{"compound": "BaHSI", "space_group": "P6_3mc", "system": "neutral hydrogen-site vacancy (V_H), supercell size: 32 atoms", "method": "LMBJ", "remark": "doubtful", "computed max. energy gap near EF [eV]": 3.225}